{"formula": "Ti2Zr3Pb5O15", "sg": "Cmm2", "xc": "DFT-r2SCAN", "remark": "has imaginary modes; without LO-TO splitting", "maximum zone-center phonon frequency (no LO-TO splitting) [1/cm]": 779}
{"formula": "Al2GeBr8", "sg": "C2/m", "xc": "r2SCAN+rVV10", "remark": "without LO-TO splitting", "maximum zone-center phonon frequency (no LO-TO splitting) [1/cm]": 435}
{"formula": "Ca2InOsO6", "sg": "P21/c", "xc": "DFT-r2SCAN", "remark": "without LO-TO splitting", "maximum zone-center phonon frequency (no LO-TO splitting) [1/cm]": 754}
{"formula": "Na2UTe2O10", "sg": "C2/m", "xc": "DFT-r2SCAN", "remark": "without LO-TO splitting", "maximum zone-center phonon frequency (no LO-TO splitting) [1/cm]": 838}